DFT results

- BaCaZnSb2 (Cmc21): r2SCAN+rVV10 shortest Zn–Sb distance 2.74 Å, shortest Ca–Sb distance 3.14 Å, shortest Ba–Sb distance 3.47 Å
- PbBiO5N (Cm): r2SCAN+rVV10 shortest N–O distance 1.25 Å, shortest Bi–O distance 2.23 Å, shortest Pb–O distance 2.40 Å
- HfVF6 (Fm-3m): r2SCAN+U shortest Hf–F distance 2.00 Å, shortest V–F distance 2.07 Å
- CuRhLaP2 (I-4m2): r²SCAN shortest Cu–P distance 2.41 Å, shortest Rh–P distance 2.41 Å, shortest La–P distance 3.13 Å
- Tl3K4Br8 (C2/m): r2SCAN+rVV10 shortest Tl–Br distance 3.15 Å, shortest K–Br distance 3.18 Å
- PtTbP (P-6m2): r²SCAN shortest Pt–P distance 2.37 Å, shortest Tb–Pt distance 3.08 Å
- BaAgPuS3 (Cmcm): r2SCAN+rVV10 shortest Ag–S distance 2.50 Å, shortest Pu–S distance 2.82 Å, shortest Ba–S distance 3.11 Å
- UNaK2Br8 (P2/m): r2SCAN+U shortest U–Br distance 2.69 Å, shortest Na–Br distance 2.71 Å, shortest K–Br distance 3.11 Å